{"formula": "elementary step SiFCH3* → SiCH3* + F* over the silicon-terminated (021) facet of C49-phase TiSi2 (axis convention a < c < b)", "xc": "RPBE//rev-vdW-DF2", "remark": "not checked against measurements", "reaction energy with each species adsorbed separately [eV]": -0.11}